{"compound": "Zr4Fe2Pt2Sb3As", "space_group": "C2", "method": "DFT (r2SCAN)", "energy of mixing ΔE_mix (reference states: Zr2FePtSb2 and Zr2FePtAs2, both in space group I-42d) [meV per atom]": 15.19}